Simulation summary

## tetragonal K4BaCu2O4 (P41212), NM calculation
r2SCAN+U results
calculated least direct gap: 2.28 eV

## trigonal PbTbF5 (P3m1)
r2SCAN results
shear modulus: 19 GPa
Young's modulus: 52 GPa

## cubic Ba2ZrWO6 (Fm-3m)
r2SCAN results
largest atomic moment: 0.67 μB
magnetisation: 0.00 T
size of the spin polarisation at Fermi level: 0.00 %
lead of parallel spins over the best other order: -101 meV per magnetic atom

## orthorhombic LuIrSe2S (Pnma)
HSE06+D3 results
net moment: 0.00 μB/atom

## Co8Pt (P-31m)
PBEsol results
phonon-limited resistivity at 300 K along the best direction: 3.08 μΩ cm
mean spin polarisation of a current that phonons alone scatter: 91 %
size of the mean spin polarisation of a current that phonons alone scatter: 91 %
largest spin polarisation along any direction of a current that phonons alone scatter: 92 %

## rhombohedral Hf3Be3C5 (R3m)
r2SCAN results
net moment: 0.00 μB/atom

## Ca2ZrSnN4 (R-3m)
r2SCAN+rVV10 results
shear modulus: 120 GPa
Young's modulus: 292 GPa

## monoclinic CdZnTeS (Cc)
HSE06 results
net moment: 0.00 μB/atom

## orthorhombic ScIn2S4 (Imma), spin-orbit: if heavy
r2SCAN results
logarithmic mean energy of the phonons that couple in r2SCAN, with any correction for spin-orbit coupling: 11.5 meV
London penetration depth without defects in r2SCAN, with any correction for spin-orbit coupling: 100 nm
coherence length without defects in r2SCAN, with any correction for spin-orbit coupling: 24 nm
spread of the superconducting gap over the Fermi surface in r2SCAN, with any correction for spin-orbit coupling: 61 %
product of λ and the phonons' mean square energy in r2SCAN, with any correction for spin-orbit coupling: 330 meV²

## orthorhombic lanthanum scandate (Pnma)
r2SCAN results
net moment: 0.00 μB/atom

## cubic RbBiO3 (Pm-3m), (310) face
r2SCAN results
surface energy: 0.77 J/m2

## chalcopyrite InGaP2
DD-r2SCANH with spin-orbit coupling results
excess of the least direct gap over the band gap by DD-r2SCANH: 0.00 eV